Relaxed structures from a DFT study of interstitial O near the interface of amorphous HfO2 on amorphous InGaZnO4

They can include metastable forms and reference structures, such as a clean host or a free molecule. Learned potentials proposed many of the starting structures, and made any amorphous part.

A periodic cell (Ga20Hf40In20O161Zn20, charge -2), relaxed in r2SCAN:
261
Lattice="11 0 0 0 11 0 0 0 26.3517" pbc="T T T"
O 7.879 1.048 0.053
O 6.012 8.435 0.096
In 1.676 9.357 0.284
O 4.365 5.727 0.372
O 5.132 0.174 0.461
O 3.398 8.3 0.628
Ga 0.854 4.358 0.759
In 9.518 2.175 0.904
O 10.336 5.594 0.855
Zn 5.139 2.095 1.019
O 0.158 7.968 1.185
O 7.586 9.8 1.529
O 7.169 5.465 1.619
Zn 6.902 7.502 1.591
In 4.826 9.621 1.775
In 1.836 1.139 1.89
In 9.643 9.555 1.899
O 0.686 10.349 1.878
Zn 7.213 0.641 2.022
O 0.657 2.882 2.014
O 1.789 5.413 2.049
In 3.588 6.633 2.082
Ga 8.975 5.539 2.194
O 3.598 2.284 2.269
O 6.597 2.493 2.282
O 8.699 7.458 2.342
Ga 0.637 6.841 2.587
O 9.186 0.934 2.682
O 9.172 3.714 2.664
O 5.255 7.81 2.749
O 3.175 10.575 2.698
Zn 6.175 4.267 2.855
Zn 3.058 3.897 3.134
O 1.984 7.926 3.158
O 4.568 5.114 3.381
O 5.796 10.929 3.355
Ga 1.684 9.745 3.549
Zn 4.171 0.982 3.737
O 10.401 5.963 3.666
Zn 8.093 2.437 3.804
In 0.034 3.867 3.832
O 10.125 9.318 3.967
O 1.153 0.671 4.1
In 8.913 7.614 4.537
In 10.144 0.369 4.649
O 7.428 5.949 4.551
O 1.926 4.062 4.689
In 5.543 7.019 4.665
Ga 6.727 10.345 4.817
O 7.041 8.584 4.946
O 6.697 3.192 4.977
O 3.475 6.738 5.081
O 8.103 0.627 5.222
O 10.172 2.653 5.258
O 2.364 9.677 5.293
O 3.634 1.816 5.405
Ga 7.043 4.734 5.882
Zn 5.379 2.108 6.027
In 3.261 4.885 6.007
In 1.969 0.646 6.138
Ga 2.846 8.121 6.076
O 5.808 0.087 6.229
O 5.37 5.387 6.426
O 9.637 7.563 6.488
O 10.978 10.699 6.566
O 4.596 8.457 6.735
Ga 10.595 3.136 7.012
Zn 0.084 8.797 7.005
Ga 7.763 1.005 7.057
O 1.54 7.526 7.167
O 8.166 4.854 7.316
Ga 4.771 10.146 7.429
O 10.909 4.883 7.483
O 0.96 1.961 7.627
Ga 9.484 6.145 7.621
Zn 5.421 6.957 7.645
O 6.438 2.201 7.655
O 9.179 2.181 7.811
O 3.061 10.747 7.807
O 2.814 4.598 8.02
O 8.505 10.611 7.971
Zn 1.355 6.012 8.426
O 7.087 7.283 8.532
In 10.399 0.429 8.56
In 7.678 3.484 8.878
O 5.761 10.404 8.912
Zn 2.067 2.414 9.139
In 7.52 9.198 9.099
O 0.543 9.595 9.075
O 4.37 6.506 9.215
O 9.897 6.827 9.279
Zn 5.555 1.328 9.435
Ga 4.153 4.513 9.391
Ga 2.334 10.098 9.408
O 3.979 2.619 9.638
O 6 4.511 9.854
O 1.48 7.113 10.1
O 7.22 1.942 10.275
O 3.552 9.014 10.259
O 2.138 0.632 10.387
In 6.231 6.596 10.402
O 8.8 4.104 10.52
Ga 0.051 8.357 10.5
O 9.066 9.515 10.54
O 10.163 1.078 10.56
O 1.131 3.125 10.636
Ga 3.253 7.167 10.608
Ga 9.472 5.864 10.807
O 3.149 5.184 10.991
O 6.475 8.743 10.991
In 8.277 0.484 11.322
O 5.24 0.559 11.299
Ga 4.951 9.766 11.304
In 3.56 1.637 11.637
O 7.855 6.389 11.622
In 10.174 2.946 11.736
Zn 0.704 0.424 11.781
Zn 7.112 3.355 11.764
Ga 1.673 4.394 11.8
O 10.848 5.03 11.775
O 10.2 7.368 11.879
O 0.818 9.511 11.926
O 4.703 6.836 11.983
In 8.36 8.486 12.266
Ga 4.349 5.058 12.611
O 3.362 3.401 12.742
O 8.33 2.128 12.768
O 6.07 4.404 13.017
O 4.376 9.432 12.993
O 0.367 1.827 13.059
O 7.93 10.485 13.106
O 2.852 0.908 13.476
Zn 7.443 5.829 13.608
O 1.684 6.991 13.576
Zn 5.465 8.007 13.575
Ga 0.857 8.742 13.571
O 1.213 4.405 13.653
Hf 10.806 6.051 13.657
O 9.13 4.893 13.868
O 7.339 7.78 13.939
Hf 1.904 2.552 14.221
O 10.217 8.185 14.22
O 4.188 5.569 14.43
Zn 3.431 10.326 14.392
Hf 7.788 1.012 14.577
O 2.022 8.978 14.996
O 6.137 2.334 15.069
Zn 8.68 8.948 15.113
Hf 5.399 4.18 15.33
Hf 2.942 7.006 15.289
O 4.705 8.045 15.397
O 9.023 2.463 15.538
O 9.159 10.892 15.502
O 7.113 5.243 15.63
O 3.568 2.888 15.703
O 10.503 5.917 15.714
O 6.448 10.908 15.734
O 0.902 0.103 15.76
O 0.873 2.605 15.915
Hf 9.085 4.444 15.94
O 2.113 5.397 16.198
O 4.015 10.595 16.239
Hf 10.399 1.173 16.51
Hf 4.931 1.32 16.481
O 7.633 8.472 16.701
Hf 5.694 9.204 16.729
Hf 1.174 9.567 16.914
O 2.39 7.762 17.219
O 10.708 8.09 17.222
O 5.39 4.253 17.348
Hf 2.042 3.422 17.382
Hf 0.656 6.244 17.411
O 10.94 4.232 17.48
O 8.353 4.661 17.814
O 5.212 7.446 17.904
O 10.485 10.536 17.93
O 6.033 1.469 18.104
Hf 6.641 5.99 18.091
O 9.458 1.969 18.226
O 3.599 2.211 18.179
Hf 9.022 8.775 18.208
O 2.324 10.242 18.361
O 1.169 2.046 18.651
O 2.132 5.08 18.705
O 5.168 9.89 18.651
O 7.985 10.432 18.73
Hf 3.549 8.497 19.049
O 8.06 7.171 19.055
Hf 5.255 3.184 19.19
Hf 9.868 3.808 19.163
O 10.611 6.027 19.262
Hf 9.612 0.515 19.618
Hf 2.59 0.882 19.607
O 5.809 5.252 19.683
Hf 6.337 0.219 19.84
O 1.66 7.791 19.767
O 9.951 8.724 20.061
O 6.876 2.534 20.221
O 4.587 1.302 20.374
O 8.606 4.797 20.399
Hf 1.364 5.747 20.415
O 0.434 0.162 20.604
O 3.008 9.93 20.642
O 9.65 2.286 20.731
O 0.408 4.021 20.747
O 4.271 7.576 20.671
O 4.137 3.816 20.785
Hf 9.249 6.699 20.798
O 8.129 0.209 21.043
Hf 0.761 9.128 21.068
O 2.271 1.951 21.385
O 6.003 9.895 21.501
Hf 4.658 5.696 21.582
Hf 7.662 3.575 21.74
Hf 0.371 2.237 21.834
O 0.115 6.967 21.78
O 7.919 7.78 21.848
O 2.55 5.93 22.014
O 6.5 5.194 22.243
Hf 4.134 2.336 22.311
Hf 4.168 9.238 22.257
Hf 7.933 9.74 22.412
O 2.048 8.693 22.626
O 10.084 9.515 22.609
O 4.046 0.246 22.839
O 8.91 5.477 22.8
O 6.189 2.456 22.883
O 5.074 7.382 23.094
O 4.145 4.286 23.202
O 8.773 2.812 23.28
Hf 1.507 6.955 23.442
O 0.591 0.804 23.457
O 0.424 3.387 23.512
Hf 7.257 6.679 23.526
O 8.512 0.071 24.045
O 7.263 8.723 24.121
O 3.247 2.137 24.302
Hf 9.694 4.402 24.347
Hf 10.409 10.412 24.395
Hf 7.32 1.973 24.549
O 3.958 9.287 24.49
O 6.117 0.292 24.564
O 0.092 6.009 24.602
O 2.937 6.341 24.691
Hf 4.114 0.258 24.871
O 5.905 5.844 24.862
O 0.604 8.627 24.929
Hf 1.181 2.072 24.989
Hf 3.957 4.347 25.162
O 8.521 6.352 25.188
Hf 4.582 7.423 25.256
O 8.213 3.602 25.589
O 5.525 3.091 25.736
Hf 7.284 10.014 25.772
O 10.782 0.81 25.934
O 10.736 3.341 25.934
Hf 10.156 7.263 25.876
O 9.293 9.239 25.936
O 2.234 3.694 26.044
O 2.355 0.408 26.116
Zn 6.792 4.776 26.221

A periodic cell (Ga20Hf40In20O161Zn20, net moment 2 μB), relaxed in r2SCAN:
261
Lattice="11 0 0 0 11 0 0 0 26.3517" pbc="T T T"
O 7.874 1.051 0.052
O 6.064 8.399 0.103
In 1.729 9.315 0.242
O 4.392 5.711 0.436
O 5.184 0.088 0.46
Ga 0.879 4.347 0.716
O 3.447 8.269 0.669
In 9.53 2.175 0.889
O 10.386 5.609 0.903
Zn 5.242 2.029 0.994
O 0.212 7.973 1.122
O 7.631 9.787 1.531
Zn 6.99 7.519 1.606
O 7.19 5.44 1.702
In 4.845 9.575 1.822
In 1.884 1.051 1.91
In 9.699 9.573 1.87
O 0.746 10.305 1.85
O 0.759 2.854 1.985
O 1.855 5.375 1.982
Zn 7.274 0.607 2.068
O 3.664 2.159 2.193
In 3.651 6.605 2.214
O 6.632 2.433 2.347
Ga 9.002 5.526 2.255
O 8.796 7.473 2.319
Ga 0.658 6.774 2.471
O 9.263 0.866 2.646
O 9.23 3.673 2.653
O 5.369 7.761 2.79
O 3.203 10.454 2.83
Zn 2.955 3.78 2.896
Zn 6.198 4.218 2.908
O 1.989 7.837 3.127
O 5.849 10.873 3.396
O 4.511 4.888 3.461
Ga 1.614 9.625 3.579
Zn 4.23 0.945 3.716
O 10.47 5.942 3.652
In 0.108 3.851 3.797
Zn 8.146 2.461 3.851
O 10.341 9.308 3.935
O 1.226 0.636 4.097
O 7.68 6.006 4.543
In 9.139 7.617 4.54
In 10.197 0.393 4.607
O 2.001 4.01 4.585
In 5.802 7.206 4.766
Ga 6.838 10.4 4.846
O 3.681 6.831 4.941
O 6.772 3.295 5.024
O 7.305 8.675 4.987
O 8.17 0.704 5.225
O 10.206 2.65 5.211
O 3.742 1.741 5.394
O 2.071 9.452 5.432
In 3.656 4.817 5.552
Ga 7.274 4.827 5.901
In 2.023 0.632 6.095
Zn 5.429 2.179 6.071
Ga 2.998 8.023 6.114
O 5.97 0.103 6.329
O 5.643 5.616 6.317
O 9.921 7.531 6.501
O 10.966 10.752 6.51
O 4.757 8.483 6.703
Zn 0.391 8.811 6.798
Ga 10.643 3.075 6.957
Ga 7.742 1 7.085
O 8.347 4.906 7.403
O 1.834 7.451 7.4
O 0.076 4.787 7.451
Ga 4.874 10.152 7.474
O 1.004 1.932 7.612
O 3.289 4.508 7.574
Ga 9.763 6.121 7.63
O 6.475 2.269 7.695
Zn 5.529 6.973 7.727
O 3.135 10.726 7.716
O 9.203 2.183 7.778
Zn 1.749 5.626 8.097
O 8.459 10.611 8.056
In 10.396 0.4 8.46
O 7.187 7.287 8.643
In 7.813 3.478 8.933
O 0.581 9.536 8.855
O 5.756 10.415 9.044
Zn 2.041 2.224 9.167
In 7.558 9.193 9.233
Ga 4.202 4.509 9.261
O 4.515 6.427 9.271
Ga 2.373 9.968 9.257
Zn 5.513 1.397 9.448
O 10.281 6.685 9.372
O 3.936 2.648 9.53
O 6.094 4.466 9.974
O 3.664 8.883 9.97
O 2.396 5.387 10.091
Ga 10.88 8.352 10.118
O 2.158 0.427 10.306
O 7.172 1.982 10.28
O 10.095 0.964 10.428
In 6.349 6.553 10.527
Ga 3.178 7.122 10.537
O 9.265 9.141 10.595
O 8.951 4.004 10.661
Ga 9.636 5.711 10.852
O 1.362 2.703 10.954
O 1.429 7.893 11.054
O 6.461 8.747 11.084
Ga 4.908 9.838 11.092
O 5.058 0.653 11.306
In 8.3 0.667 11.362
O 8.196 6.581 11.486
Zn 0.649 0.586 11.57
In 3.403 1.824 11.587
Ga 1.731 4.371 11.604
Zn 6.82 3.41 11.707
O 0.022 5.108 11.915
O 4.585 6.721 11.909
O 3.523 3.921 12.051
In 8.358 8.493 12.445
In 9.866 3.182 12.475
O 0.364 9.9 12.564
O 4.156 9.365 12.742
O 7.962 2.2 12.886
Ga 4.455 5.181 12.917
Ga 1.159 8.261 12.944
O 7.763 10.554 12.968
O 10.539 7.273 13.149
O 10.766 1.458 13.217
O 6.114 4.409 13.18
O 2.689 0.989 13.351
O 2.131 6.62 13.44
Zn 5.401 8.131 13.42
O 1.301 3.841 13.588
O 7.119 7.547 13.842
Zn 10.28 10.505 14.009
O 9.63 4.417 14.136
Hf 0.293 5.606 14.126
Zn 3.311 10.286 14.162
O 9.475 8.683 14.318
Hf 1.416 2.046 14.458
Hf 7.352 1.011 14.564
O 1.861 8.783 14.749
O 4.314 5.491 14.773
O 5.652 2.297 15.068
Zn 8.429 7.183 15.215
Hf 5.875 4.306 15.295
Hf 3.019 7.08 15.289
O 4.699 8.234 15.306
O 8.9 10.983 15.331
O 0.611 0.233 15.509
O 8.357 2.432 15.737
O 6.036 10.851 15.693
O 7.434 5.428 15.838
O 1.599 5.641 15.844
O 2.832 2.566 15.861
O 10.102 6.175 15.874
O 0.117 2.721 15.979
O 3.333 10.725 16.055
Hf 9.221 4.247 16.196
Hf 4.509 1.299 16.488
Hf 9.953 1.151 16.562
O 7.642 8.236 16.734
Hf 5.834 9.075 16.745
Hf 1.342 9.728 16.699
O 2.437 7.826 17.155
O 10.834 8.291 17.19
O 5.462 4.241 17.287
Hf 1.748 3.348 17.466
Hf 0.616 6.446 17.483
O 10.874 4.397 17.575
O 10.438 10.629 17.847
O 5.193 7.388 17.859
O 5.813 1.443 18.024
O 8.336 4.558 18.012
Hf 6.731 5.984 18.138
Hf 9.068 8.801 18.176
O 9.337 2.018 18.294
O 3.447 2.285 18.26
O 2.239 10.278 18.35
O 5.103 9.892 18.512
O 2.103 5.148 18.552
O 7.949 10.424 18.592
O 1.005 2.044 18.724
Hf 3.559 8.488 19.012
Hf 5.199 3.192 19.12
O 8.12 7.178 19.089
Hf 9.851 3.827 19.298
O 10.596 6.092 19.32
Hf 9.646 0.493 19.646
Hf 2.54 0.852 19.679
O 5.846 5.217 19.698
O 1.653 7.764 19.666
Hf 6.296 0.25 19.758
O 9.969 8.844 20.01
O 6.82 2.459 20.143
O 4.531 1.256 20.364
Hf 1.405 5.763 20.394
O 0.478 0.16 20.603
O 8.646 4.796 20.559
O 4.266 7.55 20.625
O 2.994 9.901 20.602
O 9.661 2.256 20.773
O 4.143 3.813 20.782
O 0.446 4.046 20.752
O 8.107 0.187 20.944
Hf 9.26 6.727 20.888
Hf 0.796 9.114 21.04
O 2.255 1.971 21.401
O 5.976 9.917 21.431
Hf 4.678 5.686 21.601
Hf 7.539 3.506 21.7
O 0.173 7.016 21.747
O 7.87 7.827 21.82
Hf 0.37 2.254 21.88
O 2.561 5.933 22.006
Hf 4.118 2.32 22.315
O 6.529 5.179 22.275
Hf 4.18 9.215 22.253
Hf 7.902 9.774 22.391
O 2.078 8.686 22.6
O 10.064 9.536 22.573
O 4.026 0.207 22.834
O 6.157 2.402 22.854
O 8.983 5.697 22.873
O 5.089 7.375 23.076
O 4.158 4.277 23.212
O 8.694 2.919 23.259
O 0.593 0.818 23.45
O 0.4 3.403 23.524
Hf 7.256 6.717 23.545
Hf 1.529 6.963 23.466
O 8.512 0.115 24.01
O 7.266 8.752 24.108
O 3.252 2.105 24.285
Hf 9.681 4.433 24.347
Hf 10.392 10.417 24.375
O 3.965 9.255 24.503
O 6.117 0.301 24.559
Hf 7.292 2.002 24.578
O 0.1 6.02 24.619
O 2.957 6.336 24.706
Hf 4.118 0.233 24.866
O 5.897 5.832 24.875
O 0.612 8.626 24.886
Hf 1.196 2.062 25.003
Hf 4.01 4.347 25.182
O 8.482 6.332 25.278
Hf 4.589 7.414 25.317
O 8.238 3.601 25.624
O 5.568 3.049 25.711
Hf 7.27 10.024 25.785
O 10.786 0.811 25.92
O 10.743 3.354 25.924
Hf 10.149 7.274 25.877
O 9.299 9.251 25.906
O 2.266 3.685 26.008
O 2.376 0.38 26.109
Zn 6.884 4.865 26.243

A periodic cell (Ga20Hf40In20O161Zn20, charge -2), relaxed in r2SCAN:
261
Lattice="11 0 0 0 11 0 0 0 26.3517" pbc="T T T"
O 7.914 1.122 0.074
O 6.076 8.436 0.132
In 1.735 9.353 0.256
O 4.417 5.747 0.428
O 5.223 0.128 0.471
Ga 0.866 4.382 0.706
O 3.46 8.306 0.66
In 9.601 2.158 0.936
O 10.383 5.641 0.908
Zn 5.256 2.071 0.999
O 0.205 8.003 1.145
O 7.661 9.837 1.538
Zn 6.997 7.527 1.615
O 7.198 5.456 1.715
In 4.875 9.606 1.819
In 1.893 1.088 1.899
In 9.704 9.553 1.919
O 0.75 10.33 1.882
O 0.735 2.875 1.975
O 1.863 5.409 1.965
Zn 7.29 0.646 2.088
O 3.664 2.208 2.189
In 3.671 6.64 2.193
Ga 9.011 5.564 2.275
O 6.614 2.45 2.391
O 8.785 7.496 2.37
Ga 0.675 6.804 2.488
O 9.269 0.912 2.719
O 9.236 3.71 2.681
O 5.379 7.793 2.807
O 3.225 10.519 2.789
Zn 2.965 3.833 2.881
Zn 6.236 4.243 2.972
O 2.016 7.874 3.112
O 5.867 10.888 3.423
O 4.526 4.93 3.46
Ga 1.676 9.67 3.573
Zn 4.261 0.995 3.713
O 10.495 5.979 3.675
In 0.105 3.865 3.82
Zn 8.171 2.477 3.889
O 10.323 9.313 3.988
O 1.215 0.689 4.109
O 2.005 4.065 4.56
O 7.707 6.029 4.582
In 9.161 7.619 4.64
In 10.211 0.388 4.677
In 5.808 7.242 4.787
Ga 6.84 10.43 4.893
O 6.792 3.346 5.033
O 3.678 6.87 4.963
O 7.317 8.703 5.022
O 8.185 0.728 5.278
O 10.217 2.727 5.29
O 3.761 1.794 5.39
O 2.216 9.552 5.369
In 3.677 4.851 5.533
Ga 7.306 4.857 5.957
In 2.039 0.658 6.097
Zn 5.441 2.208 6.111
Ga 3.001 8.088 6.12
O 5.665 5.657 6.318
O 5.95 0.137 6.355
O 0.009 10.725 6.574
O 9.857 7.528 6.655
O 4.78 8.506 6.714
Ga 10.65 3.187 7.041
Zn 0.288 8.801 7.015
Ga 7.762 1.04 7.139
O 1.832 7.544 7.421
O 3.279 4.544 7.524
O 8.339 4.934 7.483
Ga 4.846 10.175 7.498
O 1.012 1.979 7.599
O 6.517 2.322 7.701
O 0.002 4.886 7.674
Zn 5.573 7.01 7.74
O 3.092 10.714 7.722
O 9.234 2.23 7.836
Ga 9.641 6.238 7.95
Zn 1.75 5.67 8.093
O 8.475 10.64 8.085
In 10.4 0.469 8.52
O 7.263 7.274 8.658
In 7.856 3.516 9.023
O 0.455 9.555 8.994
O 5.769 10.438 9.04
Zn 2.147 2.073 9.12
Ga 4.223 4.479 9.208
O 4.563 6.405 9.239
Ga 2.31 9.845 9.234
In 7.517 9.206 9.259
Zn 5.573 1.43 9.489
O 3.986 2.613 9.451
O 10.09 6.883 9.691
O 3.711 8.825 9.792
O 6.077 4.436 9.947
O 2.481 5.296 10.012
O 2.211 0.308 10.29
O 7.253 1.95 10.295
O 10.111 1.105 10.501
In 6.385 6.485 10.53
Ga 3.222 7.085 10.482
Ga 10.792 8.594 10.506
O 9.008 9.392 10.739
O 8.769 4.195 10.85
O 1.483 2.562 10.902
O 1.542 7.772 10.975
Ga 4.816 9.829 11.018
O 6.317 8.676 11.089
O 5.069 0.623 11.29
Ga 9.656 5.904 11.304
In 8.301 0.539 11.377
Ga 1.81 4.258 11.458
Zn 0.702 0.474 11.556
In 3.412 1.74 11.613
Zn 6.996 3.433 11.76
O 0.079 4.732 11.8
O 8.019 6.644 11.798
O 4.579 6.596 11.883
O 3.54 3.831 12.048
O 0.263 9.603 12.158
In 9.95 2.975 12.338
O 3.909 9.282 12.547
In 8.027 8.59 12.644
O 10.607 6.881 12.786
O 8.043 2.112 12.897
Ga 4.45 5.08 12.94
Ga 1.135 8.043 12.851
O 7.395 10.611 12.971
O 10.791 1.234 13.193
O 6.106 4.307 13.199
Zn 5.162 8.009 13.219
O 2.647 0.83 13.315
O 2.172 6.423 13.403
O 1.345 3.619 13.615
Hf 0.357 5.375 14.01
Zn 10.295 10.334 13.968
O 9.676 4.249 14.05
O 9.418 8.691 14.147
Zn 3.227 10.085 14.134
O 6.739 7.988 14.333
Hf 7.263 0.992 14.545
Hf 1.408 1.858 14.488
O 1.659 8.609 14.649
O 4.376 5.453 14.792
O 5.567 2.214 15.119
O 4.346 8.315 15.08
Zn 8.703 7.289 15.202
Hf 5.935 4.23 15.306
Hf 2.937 6.932 15.252
O 8.731 10.981 15.372
O 0.475 0.092 15.47
O 8.254 2.476 15.731
O 7.498 5.39 15.701
O 10.227 6.09 15.742
O 5.92 10.745 15.691
O 2.814 2.437 15.875
O 1.641 5.426 15.853
O 0.087 2.605 15.977
O 3.148 10.673 15.996
Hf 9.214 4.223 16.098
Hf 6.002 8.768 16.116
Hf 9.852 1.09 16.542
Hf 4.463 1.154 16.515
Hf 1.289 9.668 16.695
O 7.771 7.982 16.814
O 2.359 7.765 17.1
O 10.77 8.225 17.182
O 5.534 4.287 17.288
Hf 1.739 3.316 17.423
Hf 0.593 6.377 17.404
O 10.864 4.349 17.538
O 5.239 7.471 17.587
O 10.442 10.61 17.85
O 5.824 1.454 18.012
O 8.371 4.645 17.961
Hf 6.802 6.057 18.076
Hf 9.065 8.785 18.222
O 9.317 2.013 18.285
O 3.46 2.276 18.26
O 2.21 10.255 18.344
O 2.1 5.119 18.525
O 5.045 9.963 18.639
O 7.986 10.433 18.607
O 1.017 2.056 18.753
Hf 3.636 8.544 18.903
Hf 5.227 3.231 19.086
O 8.101 7.206 19.199
Hf 9.85 3.837 19.259
O 10.618 6.104 19.282
Hf 9.65 0.507 19.649
O 5.82 5.337 19.634
Hf 6.265 0.218 19.689
Hf 2.554 0.863 19.677
O 1.716 7.784 19.678
O 10.014 8.827 20.034
O 6.845 2.565 20.122
Hf 1.431 5.785 20.34
O 4.56 1.3 20.382
O 8.671 4.823 20.535
O 4.326 7.619 20.549
O 0.485 0.18 20.613
O 2.97 9.938 20.618
O 0.445 4.076 20.744
O 9.669 2.282 20.759
O 4.18 3.857 20.754
Hf 9.288 6.749 20.891
O 8.12 0.202 20.951
Hf 0.867 9.124 21.004
O 2.276 2.003 21.397
Hf 4.72 5.75 21.523
O 5.996 9.935 21.465
Hf 7.579 3.543 21.69
O 0.206 7.022 21.74
Hf 0.384 2.292 21.856
O 7.924 7.864 21.862
O 2.601 5.966 21.957
O 6.551 5.225 22.24
Hf 4.204 9.253 22.219
Hf 4.15 2.363 22.285
Hf 7.911 9.817 22.407
O 2.097 8.701 22.613
O 10.06 9.562 22.609
O 4.041 0.249 22.835
O 6.193 2.453 22.864
O 8.988 5.691 22.863
O 5.095 7.404 23.042
O 8.756 2.912 23.241
O 4.18 4.309 23.188
Hf 1.559 6.964 23.423
O 0.601 0.853 23.455
O 0.434 3.435 23.519
Hf 7.269 6.75 23.536
O 8.524 0.149 24.043
O 7.235 8.792 24.129
O 3.274 2.152 24.292
Hf 9.696 4.461 24.33
Hf 10.417 10.438 24.375
O 4.005 9.295 24.495
O 6.138 0.36 24.577
Hf 7.341 2.042 24.565
O 0.127 6.047 24.613
O 2.987 6.362 24.692
Hf 4.144 0.273 24.856
O 5.91 5.876 24.864
O 0.635 8.663 24.902
Hf 1.21 2.099 24.99
Hf 4.007 4.378 25.148
O 8.506 6.414 25.254
Hf 4.611 7.456 25.295
O 8.206 3.693 25.551
O 5.57 3.111 25.735
Hf 7.292 10.067 25.793
O 10.834 0.835 25.946
O 10.727 3.374 25.922
Hf 10.174 7.309 25.864
O 9.313 9.281 25.911
O 2.257 3.733 25.998
O 2.407 0.406 26.117
Zn 6.826 4.871 26.265
